First-principles data

Formula & Theory & Remark & Result \\
\hline
substitutional H on an O site in amorphous indium aluminum oxide (In/Al = 2/1) & DD-PBE0 & a learned potential made the glass; not checked against measurements & standard deviation over sites of the lowest single-hop barrier, charge +1, from H on metal to a hydroxyl 0.19 eV \\
a-InGaZnO$_4$ (cooled at 3 K/ps) with interstitial Cl & r²SCAN & a learned potential made the glass; not checked against measurements; a lower hop is often missed; one hop doesn't show how mobile it is & site-to-site σ of the lowest single-hop barrier, Cl moving in charge state -1 0.52 eV \\